DFT results

* C2/m β-Ga2O3 with 8.33% Nb-for-Ga substitution (3.2×10²¹ dopants per cm³), r2SCAN cell dimensions of the dopant-free crystal, periodic neutral dopants on 6-coordinate sites with O ligands, local point group m, spin-orbit effects excluded: TASK on r2SCAN geometries (remark: not checked against measurements; dopant states pin the Fermi level, so the carrier count is an estimate) mean energy of the second-lowest majority-spin Nb d level in the conduction band (above the valence band edge) 5.21 eV, bottom of the second-lowest majority-spin Nb d level in the conduction band (above the valence band edge) 5.12 eV, top of the second-lowest majority-spin Nb d level in the conduction band (above the valence band edge) 5.35 eV, filling of the second-lowest majority-spin Nb d level in the conduction band 0.0 %, share on Nb of the second-lowest majority-spin Nb d level in the conduction band 81 %
* heavily niobium-doped SnO2 (P42/mnm) with 3.12% tin-site substitution (8.6×10²⁰ cm⁻³), periodic dopants in charge state q = 0, undoped lattice parameters from r2SCAN, w/o SOC: TASK on r2SCAN geometries (remark: not checked against measurements; dopant states pin the Fermi level, so the carrier count is an estimate) mean energy of the second-lowest majority-spin Nb d level in the conduction band (above the valence band edge) 4.74 eV, bottom of the second-lowest majority-spin Nb d level in the conduction band (above the valence band edge) 4.52 eV, top of the second-lowest majority-spin Nb d level in the conduction band (above the valence band edge) 4.89 eV, filling of the second-lowest majority-spin Nb d level in the conduction band 0.0 %, share on Nb of the second-lowest majority-spin Nb d level in the conduction band 69 %